DFT (r2SCAN) predicts that the Pd vacancy on Si-terminated MnP-type PdSi(100) (ideal cut) (remark: not checked against measurements; its lowest form is Si vacancy plus Si on Pd's site; another, rearranged cut of this plane is lower; this ideal face wouldn't be stable in equilibrium) has a Vineyard prefactor for hopping along [010] of 18 THz and an abs(ν‡), imaginary mode at the transition state, along [010] of 2.6 THz.
HISS gives Cl on O's site in monoclinic ZrO2 in P21/c (on the O site with 3 Zr neighbours at a mean 2.09 Å, net spin 1 μB at charge +2 and 0 μB at charge +1) (remark: one charge is never the lowest (negative U); from an extrapolated curve; such barriers missed their lab check, and real ones can be far lower) an Eb (Marcus), electron capture, q = +2 of 2.49 eV.
rev-vdW-DF2 predicts that the band of the bend of CH bonded to two C and Ru (mixed with the C-C stretch of CH bonded to two C and Ru; the 3rd highest in wavenumber of 4 such; 2 modes per cell) at the reacting site before the step O-H* + O-Ru(C5H5)* → (O)2Ru* + CpH (earlier: RuCp2 binds at O-H and loses Cp as CpH) on a-SiO2 with 4.1 surface OH sites per nm² (1.5 nm² per periodic cell) (remark: not checked against measurements; one small patch, and a learned potential made the glass) has an IR intensity per cell with the field normal to the surface of 6.1 km/mol.
PBEsol ΔSCF on r2SCAN geometries gives Fe_{i} in 4H-silicon carbide (4H polytype, charge +2, atom: C with 4 Si at 1.92 to 1.95 Å and 1 Fe at 2.18 Å, 2.2 Å from the defect) (remark: such values missed their lab check) a C 1s core-level shift relative to the same site in the perfect crystal of 1.42 eV and a C 1s XPS chemical shift vs. the mean of all carbon sites in the defect-free crystal of 1.45 eV.
HISS predicts that O vacancy in the vicinity of the a-SiO2/a-Y2O3 interface (mixed Si/Y coordination (2 Si, 1 Y), 0.2 Å inside a-SiO2 from interface 1, EF at the top of the a-Y2O3 valence band, μ set by molecular O2) (remark: one site in one model; not converged with the cell's size; not checked against measurements) has an E_form(q = +2) of 2.21 eV.
rev-vdW-DF2 gives the reaction Rh(C2H4)(Cp)* → Rh(Cp)* + C2H4* on Rh(100) (remark: this method missed its lab check; a bond is so stretched that an adsorbate may be little more than its pieces; a pose with a barely broken bond is lower; the barrier may be far too high, as the path may not begin at the reactant's lowest pose) an activation energy from the adsorbed reactant of 0.64 eV.
hybrid DFT (HSE06) predicts that a S_{N}-v_{N} pair in wurtzite aluminum nitride (charge -1, spin 1/2, about C1 symmetry, nucleus: Al with 3 N at 1.94 to 1.97 Å, with the most spin) (remark: the isotropic part lacks core polarization) has a principal ²⁷Al hyperfine coupling of smallest magnitude of 337 MHz, a ²⁷Al principal hyperfine constant Aii (middle in magnitude) of 342 MHz and a largest-magnitude principal value of the ²⁷Al hyperfine tensor of 393 MHz.
HISS gives a near-interface S vacancy complexed with 2 F atoms at a-HfO2/monolayer WS2 (defect depth 1.5 Å from interface 1, host monolayer WS2) (remark: one site in one model; includes a wider rearrangement of the stack; not checked against measurements) a passivation reaction energy (negative = exothermic) with F2 molecules as the reservoir, EF at mid-gap of monolayer WS2 of -5.74 eV and a passivation reaction energy (negative if exothermic) from 2 HF, releasing H2 (Fermi level at mid-gap of monolayer WS2) of 0.34 eV.
DFT (r2SCAN) predicts that an O atom (bonded to 3 In and 2 Zn; to 3 In and 1 Zn without the defect; 3.14 Å from the defect) at an O vacancy holding one H (charge +1; as H on metal; the missing O was bonded to 1 In and 3 Zn; nearest metals In at 2.0 Å, Zn at 2.1 Å, Zn at 2.3 Å, Zn at 3.1 Å and Zn at 3.2 Å) in indium zinc oxide (amorphous, 1 In per 5 Zn) (remark: such values missed their lab check; a learned potential made the glass) has a nuclear quadrupole coupling constant C_Q of ¹⁷O of -1.73 MHz and an electric-field-gradient (EFG) asymmetry η of 0.49.
rev-vdW-DF2 on r2SCAN+rVV10 geometries gives the reaction Zn-O + H2 → Zn-H + H-O of one molecule with one Zn-O bond in amorphous Zn2SiO4 (at one 2.01 Å bond picked for a low product, with the attacked Zn bonded to 5 O, and the leaving O to 1 Si and 2 Zn at angles of 95° and 140° to the bond) (remark: the same calculation in r2SCAN+rVV10 missed its lab check on reaction energies; a learned potential made the glass; other bonds change too; the search is unsure in glasses with a metal; reducing the cations instead may be far more favourable) a ΔrE relative to the infinitely separated molecule and glass, negative if exoergic of -0.64 eV.
DD-PBE0 on HSE06 geometries gives a Mg_{Ti}-Mg_{Ti} pair in rutile titanium dioxide in P42/mnm, #136 (charge -1, spin 1/2, about C1 symmetry, nucleus: O with 3 Ti at 1.90 to 2.01 Å, 2.53 Å from the atom with the most spin) (remark: this charge is never the stable one; the sign means little, as η is near 1) a ¹⁷O quadrupole coupling constant of 1.61 MHz.
ωB97M-V/SMD//B3LYP-D4 gives the aqueous cleavage of the In-Sb bond of In(OH)2(H2O)-SbH2 (a cluster model of InSb) by H3PO4 (3 further explicit waters, etchant at 1 mol/L, a path on which the metal first binds the new group) (remark: this method missed its lab check; includes the metal's uptake of water; the metal may hold too few waters) an electronic energy of the exit-channel complex relative to the separated-reactant asymptote of -78.8 kJ/mol.
DFT-PBEsol gives Co_2/ML-MoTe2 (ML = monolayer) (putative global minimum, unreacted with the surface) (remark: the same calculation in r2SCAN+rVV10 missed its lab check; an atom lies within the surface; a much lower form may have been missed; rests on an intact structure that is metastable against reacting with the surface; a cluster changed between flat and heaped in this method; the flat form isn't level) an E_f/atom, referenced to the bulk metal of 1.79 eV and a mean adsorption energy per atom relative to free atoms (positive = exothermic) of 4.03 eV.
DFT (r2SCAN) predicts that an In_{Zn}-H_{i} pair in zincblende zinc selenide in F-43m, #216 (charge 0, C3v symmetry, local vibrational mode: the highest of 2, mainly a stretch of In-H) has a harmonic vibrational frequency of 1517 cm⁻¹, an ω_harm (64-site cell, 1 k-point) of 1522 cm⁻¹ and a harmonic frequency with the defect's H replaced by D of 1077 cm⁻¹.
PBE0-D3(BJ) on r2SCAN+rVV10 geometries predicts that the reaction Na-O + NH3 → Na-NH2 + H-O of one molecule with one Na-O bond in Na2Si2O5 (amorphous) (at a representative 2.33 Å Na–O bond, with the attacked Na coordinated by 5 O, and the leaving O by 1 Si and 3 Na at 94°, 101° and 113° to that bond) (remark: the same calculation in r2SCAN+rVV10 missed its lab check on reaction energies; a learned potential made the glass; other bonds change too; the search is unsure in glasses with a metal; the attacked bond doesn't fully break) has a ΔrE relative to the infinitely separated molecule and glass, negative if exoergic of 1.65 eV.
ωB97M-V/SMD//B3LYP-D4 gives the second transition state in the aqueous cleavage of the Ge-Ge bond of GeH2(GeH3)-GeH3 (a cluster model of germanium) by F⁻ (1 further explicit water, etchant at 1 mol/L, direct path with no adduct; at this point: Ge-O forms and H transfer) a net atomic charge of the germanium centre from intrinsic atomic orbitals of 0.72 e, an intrinsic atomic orbital (IAO) charge of the departing germanium of -0.08 e and a Wiberg bond order (WBO) of the forming germanium–oxygen bond of 0.38.